First-principles data

ordered Hf0.5Zr0.5O2 (Pc, No. 7), pair made of a substitutional F impurity at the O site and a substitutional Al impurity at the Zr site, polar orthorhombic phase, Hf and Zr in alternate (001) planes, charge +1, spin 1/2, on the O site with 2 Hf and 1 Zr at a mean 2.11 Å, about C1 symmetry, nucleus: O with 1 Al at 1.97 Å, 1 Zr at 2.08 Å, 1 Hf at 2.23 Å and 1 O at 2.27 Å, 2.27 Å from the atom with the most spin / hybrid DFT (HSE06) (remark: a lower, rearranged state exists) / net p spin on the atom (in its PAW sphere): 0.218 electrons
4H-SiC, substitutional Pd impurity at the Si site, 4H polytype, charge -2, spin 1, on the hexagonal site of Si, about C3v symmetry, nucleus: C with 3 Si at 1.81 to 1.83 Å and 1 Pd at 2.09 Å, 2.09 Å from the atom with the most spin, mean of 3 alike / PBEsol on HSE06 geometries (remark: the ground state is unsure) / isotropic ¹³C hyperfine coupling a: 11.9 MHz / axial ¹³C hyperfine coupling b (A∥ = a + 2b): 9.55 MHz / net spin on the atom (in its Voronoi cell): 0.233 electrons
water attack on Si(SiH3)3-H (a cluster analogue of silicon) with Si–H bond rupture in aqueous media, 1 M etchant, no further explicit water, direct path not via an adduct / r2SCAN-D4/SMD//B3LYP-D4 (remark: this method missed its lab check) / Gibbs energy barrier at 25 °C (largest rise from the reactants or any minimum reached first): 177.0 kJ/mol / log10 of the Eyring rate per bond in s⁻¹ (25 °C, in pure water): -18.2
In-substituted GaN in the layered hexagonal phase, kept flat, with In at 16.7% cation-site occupancy, on a wurtzite-phase (0001) template at -3% epitaxial strain, single quasirandom Ga40In8N48 supercell / DFT (r2SCAN) (remark: the same calculation in HSE06 missed its lab check) / calculated band gap (counting any defect levels): 1.51 eV
periodic (001) heterostructure of alternating B1-phase MgO and ZnO layers, 3 + 1 cation planes per period, cell relaxed to zero stress, P4/mmm / r2SCAN+rVV10 (remark: not checked against measurements) / effective coordination number of Zn: 6 / largest displacement of Zn from its ideal site: 0.00 Å / largest displacement of O from its ideal site: 0.02 Å
A-type La2O3, pair made of a substitutional Y impurity at the La site and a substitutional Hf impurity at the La site, energetically preferred configuration in each charge state / hybrid DFT (HSE06) (remark: not checked against measurements) / relaxation volume (charge 0): -3.6 Å³
reaction Hf(N(CH3)2)3(NH3)* → Hf(N(CH3)2)2(NH3)* + N(CH3)2* on Hf/N-terminated HfN(100) / harmonic transition-state theory on rev-vdW-DF2 (remark: this method missed its lab check on barriers) / log10 of the forward rate constant in s⁻¹ (200 °C): 7.3 / log10 of the forward rate constant in s⁻¹ (300 °C): 8.5 / log10 of the forward rate constant in s⁻¹ (400 °C): 9.3 / log10 of the backward rate constant in s⁻¹ (300 °C, per site at unit coverages): 2.8
oxygen vacancy with an added chlorine atom near the interface of amorphous SiO2 deposited on β-Ga2O3(-201), distance into β-Ga2O3 from interface 1: 1.0 Å / DFT (r2SCAN) (remark: one site in one model; not checked against measurements) / passivation reaction energy (negative if exothermic) exchanging atoms with Cl2 molecules (Fermi level at mid-gap of β-Ga2O3): -1.52 eV / passivation reaction energy (negative if exothermic) from HCl, releasing 1/2 H2 (Fermi level at mid-gap of β-Ga2O3): -0.55 eV
Al (Fm-3m), randomly placed F atoms on Al sites, 5.8 per 100 lattice sites / r2SCAN on PBEsol geometries (remark: many defects may have changed form on relaxing) / rough share of the projected density of states at the Fermi level (on Al): 97 % / rough share of the projected density of states at the Fermi level (on F): 3 %
alpha-GaN, pair made of a Li interstitial defect and a substitutional B impurity at the Ga site, defect charge +1, Cs point symmetry / RPBE at r2SCAN's lattice / bond length Li-N (the shortest at the defect): 1.880 Å / bond length B-N (the shortest at the defect): 1.583 Å
Si vacancy near the nitrided SiO2/4H-SiC interfaces on both polar faces, 1.3 Å into the 4H-SiC from interface 2, the C face, (000-1), of 4H-SiC against nitrided SiO2, at a site bonded to 2 C + 2 N / hybrid DFT (HSE06) (remark: one site in one model; includes a wider rearrangement of the stack; this method missed its lab check) / effective correlation energy U (charge -1): 0.81 eV / effective correlation energy U (charge -2): 0.52 eV / effective correlation energy U (charge -3): 0.68 eV
[MoO(C6H4O2)(C6H5O2)2](aq), distorted octahedral, singlet, ligand bound by 4 phenolic O and 1 phenolic OH, protonated at coordinated phenolic O and phenolic O; ligand, in any protonation state: catecholate / ωB97M-V/SMD//B3LYP-D4 with no outer waters / lowest Wiberg bond order from Mo to the ligand's phenolic O: 0.68 / highest Wiberg bond order from Mo to the ligand's phenolic O: 0.80 / Wiberg bond order from Mo to the ligand's phenolic OH: 0.15 / Wiberg bond order from Mo to oxo: 1.83
OH-terminated α-cristobalite SiO2(101) with 4.9 single Si-OH groups per nm², band of the Si-O stretch of O bonded to Hf and Si (mixed with the Hf-O stretch of O bonded to Hf and Si; one mode per cell) at the reacting site after the step Hf-O-H* + AlMe3 → Hf-O-AlMe2* + CH4 (earlier: HfCl4 binds at O-H and loses Cl as HCl, then H2O replaces the grafted group's Cl with OH, releasing HCl (three times)), A_cell = 1.6 nm² / r2SCAN+rVV10 (remark: not checked against measurements; the product may have lower forms) / infrared intensity (per cell, field normal to the surface): 230 km/mol
amorphous phase of La2Si2O7, one Ar atom, at one cell's bottleneck, in a ring of 2 La, 4 Si and 6 O atoms, centred 1.58 Å from the nearest atom of the undisturbed glass, closest contact Ar to Si 2.64 Å / rev-vdW-DF2 on r2SCAN+rVV10 geometries (remark: not checked against measurements; a learned potential made the glass; bonds of the glass change; one of the path's saddles is unconfirmed, so the barrier may be too low) / barrier to permeation (highest point of the easiest path through the glass, relative to the free gas): 3.26 eV / barrier to diffusion (highest point of the easiest path through the glass, relative to the lowest site): 3.01 eV
ordered In0.5Al0.5P (P-4m2, No. 115), substitutional Pd impurity at the Al site / hybrid DFT (HSE06) / emission width at 300 K (electron capture at charge 0): 0.25 eV
amorphous multicomponent oxide with In, Ga and Zn cations in a mole ratio of 2:1:3, Zn atom (bonded to 4 O; 3.04 Å from the defect) at an O vacancy holding one H (charge +1; as H on metal; the missing O was bonded to 2 In and 1 Ga; nearest metals In at 2.1 Å, In at 2.3 Å, Ga at 2.7 Å, Zn at 3.0 Å and Ga at 3.2 Å) / DFT (r2SCAN) (remark: not checked against measurements; a learned potential made the glass; includes a lasting rearrangement of the glass; without the cell's charged background, about 0.2 eV higher per unit of positive charge; with the core hole its sign may differ) / initial-state Zn 1s binding-energy shift (relative to its element's mean in the defect-free film): 0.32 eV / initial-state Zn 1s binding-energy shift (relative to the same atom without the defect): 0.04 eV